Calculated properties

3C-SiC (F-43m) with Zn on 1.56% of the Si sites (7.6×10²⁰ cm⁻³), periodic array of neutral dopants, at the undoped r2SCAN lattice, no spin-orbit coupling / LAK on r2SCAN geometries (remark: not checked against measurements) / shift of the conduction band edge on doping (aligned at the host's cores) 0.070 eV / spectral weight kept by the conduction band edge 98 % / share of the conduction band edge on Zn 1.1 % / spin splitting of the conduction band edge (minority minus majority) 0.001 eV
Ta3B4 [Immm] / r2SCAN + Boltzmann transport (remark: this method missed its lab check) / phonon-limited resistivity at 295 K (along a) 7.63 μΩ cm / phonon-limited resistivity at 295 K (along b) 10.1 μΩ cm / phonon-limited resistivity at 295 K (along c) 11.1 μΩ cm / phonon-limited resistivity at 295 K (averaged over directions) 9.39 μΩ cm
RuSi [Pm$\bar{3}$m], in biaxial tension in (110), equal strains in the plane, free along its normal / r2SCAN meta-GGA (remark: run without spin, though a magnetic state lies lower at the highest stress) / volume change (at 0.8% biaxial strain) 0.8 % / volume change (at 2% biaxial strain) 2.1 % / volume change (at 4% biaxial strain) 4.5 %
ZnEt2 adsorbed on hydroxylated monoclinic ZrO2(-111), with 2.3 terminal OH, 2.3 bridging OH and 2.3 H2O per nm², coverage 0.75 per nm², intact / r2SCAN+rVV10 (remark: not checked against measurements) / adsorption energy (negative if bound) -1.09 eV
MgZn$_7$Se$_8$ [F$\bar{4}$3m], antimony substitutional on selenium, an ordered alloy, on the 16e site with 4 Zn neighbours at a mean 2.47 Å / DD-RSH-CAM (remark: this method missed its lab check) / highest stable charge 3 e / lowest stable charge -1 e
hydroxylated anatase TiO$_2$(001) with 4.7 terminal OH/nm², reaction O-H* + Si2Cl6 → O-Si(SiCl3)Cl2* + HCl (first ligand exchange; SiCl3 = trichlorosilyl), 1.28 nm² cell / r2SCAN+rVV10 (remark: this method missed its lab check on barriers; other bonds change too; the path ends above the lowest product, and the step's own rise may be far lower; the saddle may be that of another motion) / overall barrier (largest rise from any state to a later one, desorption included) 0.60 eV
a single Cr adatom on monolayer WS2 / HSE06//r2SCAN+rVV10 (remark: the same calculation in r2SCAN+rVV10 missed its lab check on barriers) / hopping diffusion barrier in the easiest direction 0.080 eV
initially bare NbN(100), after replacing 5.2 N per nm² by 3 F each, removal of one surface atom as NbF2(g), 0.78 nm² cell / RPBE//r2SCAN+rVV10 (remark: not checked against measurements; a rebuilt layer, which a real surface needn't reach; an upper bound; the slab may be too thin) / removal energy (at the easiest site found, with any ligands taken from the surface) 3.84 eV
wurtzite AlN [P6$_3$mc], yttrium-vacancy pair (Y$_\text{Al}$–V$_\text{Al}$), charge 0, spin 3/2, about Cs symmetry / DD-PBE0 on HSE06 geometries / net spin on all the Al atoms 0.02 electrons / net spin on all the N atoms 2.98 electrons / net spin on all the Y atoms 0.00 electrons
bare TiSi$_2$ (001) substrate (C54 phase), surface Ti atom (bonded to H and 8 Si, and to C and Si of the adsorbate; level with the adsorbate-free surface's top heavy atom) beside reacted SiMe3(OMe) (split into C3H9Si (on Si and Ti) and CH3O (on Ti)), coverage 0.64 per nm² / r2SCAN ΔSCF on r2SCAN+rVV10 geometries (remark: its lab check passed, but had no case like this; the thin slab distorts; the surface is metastable, as it has a lower form; its calibration, in a metal, may not carry over; other products may be lower) / core-level Ti 2p3/2 binding energy (from the Fermi level, calibrated to one measured line) 453.84 eV
RhAl [Pm$\bar{3}$m], vacancy-mediated titanium diffusion, on Al's site, paired with a vacancy of Al, rich limits set by the pure elements or spontaneous vacancies, ignoring other compounds / RPBE on r2SCAN geometries (remark: the same calculation in r2SCAN missed its lab check; diffusion in real samples may be far faster) / activation energy of diffusion with equilibrium vacancies (Rh-rich) 2.47 eV / activation energy of diffusion with equilibrium vacancies (Al-rich) 4.05 eV
migration of the H atom from a deeper site toward the Si-terminated (110) surface of Mo$_3$Si, the most weakly bound atom of an adsorbed layer of 10.3 H atoms/nm² (7 per cell), with the others left on the surface, from its most stable site 2.15 to 4.3 Å deep to that up to 2.15 Å deep, no tunneling / r2SCAN+rVV10 + harmonic transition-state theory on rescaled rev-vdW-DF2 geometries and vibrations (remark: not checked against measurements) / log10 of the rate constant in s⁻¹ (200 °C) 9.9 / log10 of the rate constant in s⁻¹ (300 °C) 10.5 / log10 of the rate constant in s⁻¹ (400 °C) 10.9
solid-state Ru(C$_3$H$_9$O$_3$P)$_4$H$_2$ whose C$_3$H$_9$O$_3$P unit is written COP(OC)OC in SMILES, molecular crystal, space group P-1, 6 formula units per primitive cell / rev-vdW-DF2 / density 1.637 g/cm³
molybdenum cluster (n = 4) on a bare monoclinic-phase WO$_3$(001) substrate, lowest form found, unreacted with the surface / HSE06+D3(BJ)//r2SCAN+rVV10 (remark: the same calculation in r2SCAN+rVV10 missed its lab check; an atom lies within the surface; rests on an intact structure that is metastable against reacting with the surface) / binding energy per atom against isolated adatoms (positive if bound) -0.08 eV
aqueous conversion of [La(C2H4NO2)2(H2O)5]⁺ (capped square antiprismatic, singlet, ligand bound by 2 amine N and 2 carboxyl O) to [La(C2H4NO2)2(H2O)4]⁺ (dodecahedral, singlet, ligand bound by 2 amine N and 2 carboxyl O), balanced by liquid water; ligand, in any protonation state: glycinate / LC-ωPBE-D3(BJ)/SMD//B3LYP-D4 with no outer waters (remark: not checked against measurements) / standard Gibbs energy change at 25 °C -4.6 kJ/mol
Σ5 (210)[001] symmetric tilt GB in CsCl-type NiAl with Mn on Ni sites, 2.73 solute atoms per nm² / DFT (PBEsol) / magnetic moment of the Mn solute 2.93 μB
unmodified TiN (100) surface, ordered monolayer of the sulfonic acid C4H10O3S (R-SO3H → RSO3* + ½ H2, R = butyl) / optB88-vdW on rev-vdW-DF2 geometries (remark: this kind of calculation missed its lab check) / packing density with the lowest energy per molecule (out of 3.2, 3.74 and 4.48) 3.20 molecules/nm²
a-In-Ga-O (cation ratio In:Ga = 1:5), O atom (bonded to 3 Ga; 2.72 Å from the defect) at an O vacancy holding one H (charge +1; as H on metal; the missing O was bonded to 3 Ga; nearest metals Ga at 1.8 Å, Ga at 2.0 Å, Ga at 2.1 Å, Ga at 3.1 Å and Ga at 3.6 Å) / HSE06 on r2SCAN geometries (remark: such values missed their lab check; a learned potential made the glass) / quadrupole coupling C_Q of ¹⁷O 5.06 MHz
rhombohedral LaAlO$_3$ [R$\bar{3}$c], silver in an interstitial position / r2SCAN meta-GGA (remark: the guest may have taken a host atom's site) / Bader charge of the Ag atom (defect charge -1) -0.55 e
Nb at the Cu(111)/TaN(0001) coincidence interface with N-terminated WC-type TaN, one solute atom per 0.66 nm², matched at 4:3 surface cells, rotated by 30°, TaN strained by -0.6% and -0.6% / RPBE (remark: the same calculation in r2SCAN missed its lab check; an idealized interface, with no sites tried inside the TaN; may depend strongly on the coverage; the two sides sheared, so it depends on the coverage; the fracture surfaces are metastable) / Rice-Wang change in the work of separation per solute atom (negative if embrittling) (solute on the TaN fracture surface) -0.20 eV
amorphous phase of In-Ga-Zn-O with 1:3:6 cation stoichiometry, O atom (bonded to 1 In, 1 Ga and 2 Zn; 2.40 Å from the defect) at interstitial H (charge -1; as a hydroxyl; nearest metals Zn at 2.4 Å, In at 2.6 Å, Ga at 2.6 Å, Ga at 2.6 Å and Zn at 2.7 Å) / LAK on r2SCAN geometries (remark: such values missed their lab check; a learned potential made the glass; metals trap two of the electrons, and in HSE06 such forms are almost never as stable as charge +1) / quadrupole coupling C_Q of ¹⁷O 2.30 MHz
pristine Ta(110), C atom (in C4F2; bonded to F and C, and to 3 Ta of the surface) of reacted hexafluorobutadiene (split into 4 × F (on Ta) and C4F2 (on Ta)), coverage 0.81 per nm² / PBEsol ΔSCF on r2SCAN+rVV10 geometries (remark: its lab check passed, but had no case like this; other products may be lower) / core-level C 1s binding energy (from the Fermi level, calibrated to one measured line) 285.36 eV
α-Al$_2$O$_3$ (0001) (hydroxylated, bridging OH: 15.3 nm⁻²), surface O atom (bonded to H and 2 Al, and to Ga of the adsorbate; 0.1 Å above the adsorbate-free surface's top heavy atom) beside the adsorbed product of the step O-H* + O-GaMe2* → (O)2GaMe* + CH4 (earlier: GaMe3 binds at O-H and loses Me as CH4), coverage 0.73 per nm² / r2SCAN ΔSCF on r2SCAN+rVV10 geometries (remark: its lab check passed, but had no case like this; the product may have lower forms) / core-level O 1s binding energy (from the vacuum level of the adsorbate-free surface, calibrated to one measured line) 536.98 eV / core-level O 1s binding-energy shift (relative to the substrate's own line) 2.74 eV / initial-state part of the O 1s shift (relative to the substrate's own line) 2.14 eV / final-state (screening) part of the O 1s shift (relative to the substrate's own line) 0.60 eV
Si-N cleavage reaction in the SiN_x wet etch by aqueous HF (model cluster Si(OH)$_3$-NHSiH$_3$), 2 further explicit waters, etchant at 1 mol/L, associative path / r2SCAN-D4/SMD//B3LYP-D4 (remark: this method missed its lab check; the change with temperature is unreliable; ωB97M-V's Si-N barriers are far below those from measured etch rates) / log10 of the Eyring rate per bond in s⁻¹ (80 °C, 1 mol/L of etchant) 4.4
TaH$_2$Cl$_3$ + H$_2$ → TaH$_3$Cl$_2$ + HCl TS (protolysis, gas phase), singlet path / ωB97X-D3(BJ) / magnitude of the imaginary frequency 298 cm-1 / total Hirshfeld charge on the first reactant's atoms -0.02 e
adsorbed W monomer on Cu(111) with a quarter monolayer of W alloyed into the top layer / DFT (PBEsol) (remark: the same calculation in r2SCAN+rVV10 missed its lab check on metal adatoms; the added element's arrangement is assumed; one such structure, met by chance) / adsorption energy from the free atom, once it has entered or rearranged the surface -8.452 eV
monoclinic Ga$_2$O$_3$, chlorine-iron pair (Cl$_\text{O}$–Fe$_\text{Ga}$), charge +1, spin 5/2, on the O site with 3 Ga at a mean 1.91 Å and the Ga site with 6 O at a mean 2.00 Å, about C1 symmetry / r2SCAN on HSE06 geometries / net spin on all the Cl atoms 0.07 electrons / net spin on all the Fe atoms 4.16 electrons / net spin on all the Ga atoms 0.04 electrons / net spin on all the O atoms 0.73 electrons
gas-phase dissociative electron attachment e⁻ + SbH2(NHtBu) → SbH(NHtBu) + H⁻ / PBE0-D3(BJ)//ωB97X-D3(BJ) (remark: not checked against measurements) / thermochemical threshold energy at 0 K 1.97 eV
amorphous HfO2 and amorphous SiO2 between TiN(001) electrodes with 1.7 more O per nm², Si atom (bonded to 3 O at 1.66 to 1.69 Å and 1 Ti at 2.87 Å; 1.1 Å from the defect's centre; 3.0 Å into the amorphous SiO2 from the electrode's outer plane) at an O vacancy (2.0 Å into the amorphous SiO2 from the electrode's outer plane) in a stack / PBEsol ΔSCF on r2SCAN geometries (remark: atoms' shifts narrowly missed their lab check; one small model of the interface; the stack has a lower, rebuilt form; the shift's zero is unsure by a few tenths of an eV; the frozen core made Si's shifts 12% too large in test molecules) / core-level Si 2p binding-energy shift (relative to the mean line 3 to 5.5 Å from the metal in the amorphous SiO2 without the defect) -2.02 eV / initial-state part of the Si 2p shift (relative to the mean line 3 to 5.5 Å from the metal in the amorphous SiO2 without the defect) -1.09 eV / final-state (screening) part of the Si 2p shift (relative to the mean line 3 to 5.5 Å from the metal in the amorphous SiO2 without the defect) -0.93 eV
HfO$_2$ [Pca2$_1$], scandium-titanium pair (Sc$_\text{Hf}$–Ti$_\text{Hf}$), charge 0, spin 1/2, about C1 symmetry, nucleus: O with 3 Hf at 2.02 to 2.20 Å, 2.59 Å from the atom with the most spin / r2SCAN on HSE06 geometries (remark: a lower, rearranged state exists; the electron may be partly the host's own) / quadrupole coupling eQVzz/h of ¹⁷O 1.88 MHz / net spin on the atom (in its Voronoi cell) 0.086 electrons
N on O's site with added F near the interface of amorphous HfO2 on amorphous In2O3, 0.6 Å into the amorphous In2O3 from interface 1 / r2SCAN meta-GGA (remark: one site in one model; includes a wider rearrangement of the stack; an unsure charge correction; the defect moves or rebonds away from this site; its depth differs with its charge; not checked against measurements) / passivation reaction energy (negative if exothermic) exchanging atoms with F2 molecules (Fermi level at mid-gap of amorphous In2O3) -2.86 eV / passivation reaction energy (negative if exothermic) from HF, releasing 1/2 H2 (Fermi level at mid-gap of amorphous In2O3) -0.04 eV
gaseous Hf(NH2)(NMe2), name: amido(dimethylamido)hafnium / G0W0@ωB97X-D3(BJ)//ωB97X-D3(BJ) (remark: not checked against measurements) / binding energy of occupied level 13 (counted from the highest, with levels of like energy grouped) 27.3 eV